Simulation summary

When MgHg2Te3 (Cmc21) is calculated with DFT-PBEsol, the hole mass (harmonic mean over directions) is 0.108 m_e, the shear modulus (Hill average) is 12.47 GPa, the Young's modulus (Hill average) is 33.82 GPa, the Poisson's ratio (Hill average) is 0.356 and the longitudinal speed of sound in a polycrystal is 2.920 km/s.